At the PET-OMat-S (machine-learned potential) level, TiMoC2 (R-3m) shows a ΔHf of -0.48 eV per atom.

At the DFT (r2SCAN) level, a (10-11) slab of Ca4Ag2Ga (R-3m, #166) (13.1 Å thick film) shows a specific surface energy of 0.69 J m-2.

At the B3LYP level, a S dopant on an O site in Cs3MoO3F3 (R3, #146) (1 of 9 replaced) shows a theoretical largest energy gap near the Fermi level of 3.918 eV and a theoretical HOMO-LUMO energy gap ΔEHL of 3.918 eV.

According to r2SCAN+rVV10, Ti4Ni2P3 (Amm2, #38) has a volume per atom of 13.0 Å³/atom.

According to DFT (PBEsol), a neutral Mn-on-Mg antisite defect in Li2MgMnF6 (R3, #146) (simulation box of 40 atoms) has a net spin magnetization integrated over the cell of 25 μB and a highest spin moment of any atom of 4.309 μB.

According to DFT-LDA, a neutral Ge monovacancy (site 2 of 7) in ordered Si0.5Ge0.5 (P1, #1) (germanium-rich, 28 atoms/cell) (remark: doubtful: it includes the strain energy of another functional's geometry) has a formation energy E_f of 3.02 eV.

At the TASK level, a (100) slab of Ag8Sn3 (C2/m, #12) (13.6 Å thick film) shows an electronic density of states near the Fermi level (within about 0.2 eV) of 0.266 states/eV per atom.

According to DFT (r2SCAN), a slab model of the (110) surface of HfAu2Zn (with a thickness of about 9 Å) has a work function φ of 4.59 eV.

According to optPBE-vdW, Ba3Sr2In4 (P-3m1, #164) has an electronic density of states near the Fermi level (within about 0.2 eV) of 0.718 states/eV per atom.

According to DFT (PBEsol), a (11-20) film of BaAg2Al (about 11 Å thick (on the ordered crystal's own axes), with Cu for the outermost Ag) has a work function φ of 3.21 eV.

According to DFT (r2SCAN), the (101) surface of BaRhB (P4/nmm) (10.8 Å film) has a mean nearest-neighbor separation of 2.390 Å, an extent of the slab's atomic coordinates along the surface normal of 9.376 Å and a minimum distance between any two atoms of 2.029 Å.

According to SCAN, a neutral O monovacancy (next to 1 Ge, 1 Hf and 1 Sn) in HfSn2GeO8 (Immm, #71) (simulation box of 24 atoms) has a theoretical largest energy gap near the Fermi level of 2.134 eV and a theoretical HOMO-LUMO energy gap ΔEHL of 2.134 eV.

According to optB86b-vdW, a (001) slab of PdAu2Al6 (Immm, #71) (19.0 Å thick film) has an electronic density of states near the Fermi level (within about 0.2 eV) of 0.415 states/eV per atom.

At the hybrid DFT (HSE06) level, a Be dopant on an Ag site in chalcopyrite AgGaTe2 (1 of 8 replaced) (remark: doubtful) shows a substitution energy E_sub of 1.15 eV.

According to HISS, Pt2AuCu (R-3m, #166) has a theoretical energy band gap of 0.00 eV.

According to TASK, a Cl dopant on an O site (next to 2 Mg, 2 V and 2 Zn) in Mg6VZnO8 (P4/mmm, #123) (with 6.25% chlorine) (remark: doubtful: the moment doesn't fit the electron count, so bands are partly filled on this k-mesh) has a net spin magnetization integrated over the cell of 6.495 μB and a highest spin moment of any atom of 2.877 μB.

At the DFT (PBEsol) level, the (110) surface of Ca3CuN2O (P4/mmm) (7.4 Å film) shows an electronic density of states near the Fermi level (within about 0.2 eV) of 0.595 states/eV per atom.

According to optB88-vdW, the (010) surface of alpha-Rb2Te (Pnma) (11.0 Å film) has a valence band maximum below the vacuum level of 3.40 eV. In the lab, Rb2Te (phase not stated) shows an ionisation energy of 3.7 eV (photoemission threshold).

According to TASK, a 2D sheet of ordered BiSbSe1.5Te1.5 has a theoretical largest energy gap near the Fermi level of 1.001 eV and a theoretical HOMO-LUMO energy gap ΔEHL of 1.001 eV.

At the r2SCAN+D3(BJ) level, a neutral O interstitial in Lu2O2Se (P63/mmc) (30-atom cell) shows a theoretical largest energy gap near the Fermi level of 1.851 eV and a theoretical HOMO-LUMO energy gap ΔEHL of 1.851 eV.

According to r2SCAN-L, a Ge dopant on an Al site (site 1 of 6) in ordered Ta0.25Nb0.75Al3 (P2/m, #10) (1 of 24 replaced) (remark: doubtful: it includes the strain energy of another functional's geometry) has a substitution energy E_sub of 0.84 eV.

At the DFT (r2SCAN) level, the (101) surface of ScTa2Ga4 (I4/mmm) (12.6 Å film) shows a specific surface energy of 1.65 J m-2.

At the r2SCAN+rVV10 level, a (010) slab of Pb3Zn2S2Te3 (Cm, #8) (4.1 Å thick film) shows a valence band maximum below the vacuum level of 5.27 eV.

According to TM, a (010) slab of ordered In0.8Ga0.2P0.8Sb0.2 (Imm2, #44) (4.2 Å thick film) has an E_vac − E_CBM of 3.92 eV.

According to DFT (PBEsol), the (010) surface of Sr2YTaO6 (P21/c) (8.8 Å film) has a valence band maximum below the vacuum level of 5.63 eV.

According to vdW-DF-C09, a Co dopant on a Cu site in T′-La2CuO4 (I4/mmm, #139) (1 of 5 replaced) (remark: doubtful: it includes the strain energy of another functional's geometry) has a substitution energy E_sub of -0.39 eV.

At the DFT (PBEsol) level, MgZn2SSe2 (Imm2, #44) shows a volume per atom of 22.4 Å³/atom.

According to DFT (r2SCAN), a neutral Al-on-I antisite defect (next to 1 I and 4 La) in La3Al2I2 (P-1, #2) (simulation box of 28 atoms) has an avg. 1NN radial relaxation around the defect (+ outward, − inward) of 0.082 Å and a greatest distance moved by any host atom of 0.394 Å.

According to optB86b-vdW, a 2D sheet of TaFeTe2 (P3m1, #156) (layer count 1) (remark: doubtful: it includes the strain energy of another functional's geometry) has a ΔHf of -0.14 eV per atom.

According to PET-OMat-S (machine-learned potential), V5CrC4 (Cm, #8) has a ΔHf of -0.46 eV per atom.

According to r2SCAN+SOC, ordered In0.5Ga0.5P0.25Sb0.75 (R-3m, #166) (remark: doubtful: it includes the strain energy of another functional's geometry) has a ΔHf of -0.01 eV per atom.

At the r2SCAN+rVV10 level, the (11-20) surface of TlNiGaF6 (P312) (7.8 Å film) shows a valence band maximum below the vacuum level of 6.90 eV.